Simulation summary

Compound & Case & Theory & Remark & Result \\
\hline
Si(100)-(2×1), with one H on each dimer atom & etch step (*Ge)2(*SiH)SiF + HF(g) + H2O(g) → (*Ge)(*SiH)SiF2 + *GeH + H2O(g) (HF breaking the Si-Ge back bond, with H2O as the proton's relay; Ge in place of two of the site's Si neighbours), 1.18 nm² cell & rev-vdW-DF2//r2SCAN+rVV10 & not checked against measurements & joint adsorption energy of both molecules prior to reaction, with negative values for bound states -0.78 eV; reaction energy from the separated reactants to the separated products -0.63 eV; reaction energy with products still adsorbed, relative to the separated reactants -0.92 eV; desorption energy of the product molecule 0.29 eV \\
alpha-cristobalite SiO$_{2}$ (101) surface, single silanol coverage 4.9 /nm² & reaction O-H* + SiMe3Cl + H2O → O-SiMe3* + HCl + H2O (first ligand exchange), 1.63 nm² cell & ωB97M-V//r2SCAN+rVV10 with a CCSD(T) cluster correction & not checked against measurements & energy of co-adsorbing both molecules ahead of reaction (negative when bound) -1.25 eV; reaction energy from separated reactants to separated products -0.33 eV; energy change from separated reactants to products still adsorbed on the surface -1.10 eV; total desorption energy for the two gaseous byproducts 0.77 eV \\
OH-terminated a-InGaZnO$_{4}$, 6.9 OH/nm² & etch step *In + *OH + HF(g) + H2O(g) → *In-F + H2O(g) + H2O(g) (HF turning OH into H2O, with H2O as the proton's relay, with its F going to In), 1.16 nm² cell & rev-vdW-DF2//r2SCAN+rVV10 & not checked against measurements; one patch of a glass that a learned potential made; the surface is metastable, as it has a lower form & joint adsorption energy of both molecules prior to reaction, with negative values for bound states -1.67 eV; reaction energy from the separated reactants to the separated products -0.45 eV; reaction energy with products still adsorbed, relative to the separated reactants -1.59 eV; ΔE$_{des}$ for both gaseous products 1.13 eV \\
amorphous Si3N4 with 4.3 NH2 and 4.3 NH per nm² & etch step (*N)3Si(NH2) + HF(g) + HF(g) → (*N)2SiF(NH2) + *NH + HF(g) (HF breaking the Si-N back bond, with a second HF as the proton's relay), at a site where one Si atom starts bonded to N at 1.73, N at 1.73, N at 1.79, N at 1.79 Å, 1.16 nm² cell & rev-vdW-DF2//r2SCAN+rVV10 & not checked against measurements; one patch of a glass that a learned potential made; one site of one small amorphous model; the surface is metastable, as it has a lower form & joint adsorption energy of both molecules prior to reaction, with negative values for bound states -1.71 eV; ΔE (separated reactants → separated products, best site) -1.93 eV \\
OH/H-terminated Si$_{0.5}$Ge$_{0.5}$(100) (OH on Si and H on Ge in each dimer, alternating sides of the row) & etch step (*Ge)(*GeH)(*Si)Si(OH) + HF(g) + HF(g) → (*GeH)(*Si)SiF(OH) + *GeH + HF(g) (HF breaking the Si-Ge back bond, with a second HF as the proton's relay), at the Si that starts bonded to O at 1.66, Si at 2.36, Ge at 2.39 and Ge at 2.47 Å, whose 2.39 Å bond breaks, 1.22 nm² cell & HSE06-D3(BJ)//r2SCAN+rVV10 & not checked against measurements; one random arrangement of the alloy & simultaneous adsorption energy of both reactant molecules (below zero when bound) -1.32 eV; reaction energy from separated reactants to separated products -0.43 eV; overall reaction energy at the best site identified (reactants and products both separated) -0.57 eV; relative energy of the adsorbed product state (separated reactants = 0) -0.92 eV; desorption energy E$_{des}$ of the volatile product 0.48 eV \\
(2×1)-reconstructed Ge(100) surface with each dimer atom capped by a single H & etch step (*Ge)2(*GeH)GeH + HF(g) + HF(g) → (*Ge)2(*GeH)GeF + HF(g) + H2(g) (HF replacing H, with a second HF as the proton's relay), 1.28 nm² cell & HSE06-D3(BJ)//r2SCAN+rVV10 with a CCSD(T) cluster correction & not checked against measurements & simultaneous adsorption energy of both reactant molecules (below zero when bound) -0.40 eV; reaction energy from separated reactants to separated products -0.22 eV; relative energy of the adsorbed product state (separated reactants = 0) -0.74 eV; product desorption energy (total for both gas molecules) 0.53 eV \\